Simulation summary

| Crystal | Case | Theory | Remark | In 3d XPS binding energy shift vs. the mean over In atoms in the defect-free film [eV] |
|---|---|---|---|---|
| amorphous InGaZnO4 (a-InGaZnO4) | In atom (neighbours O at 2.12, 2.17, 2.19, 2.31 and 2.63 Å; H at 1.78 Å; nearest metal Zn at 3.08 Å; 1.78 Å from the defect) at an O vacancy holding one H (charge +1; as H on metal; the missing O was bonded to 1 In, 1 Ga and 1 Zn; nearest metals In at 1.9 Å, Ga at 2.3 Å, Zn at 2.4 Å, In at 2.8 Å and In at 3.4 Å) | HSE06 ΔSCF on r2SCAN geometries | not checked against measurements; a learned potential made the glass; without the cell's charged background, about 0.2 eV higher per unit of positive charge | -0.08 |